We ran PBEsol on HSE06 geometries on a substitutional strontium impurity at the hafnium site paired with a substitutional niobium impurity at the hafnium site (Sr_Hf–Nb_Hf) in monoclinic HfO2 (charge 0, spin 1/2, about C1 symmetry, nucleus: Hf with 7 O at 2.03 to 2.22 Å, 3.08 Å from the atom with the most spin) (remark: this charge is never the stable one; the isotropic part lacks core polarization) and found that its ¹⁷⁷Hf isotropic hyperfine parameter a_iso is -6.88 MHz and its ¹⁷⁷Hf dipolar HFC A_dip (A∥ = A_iso + 2A_dip) is -0.28 MHz.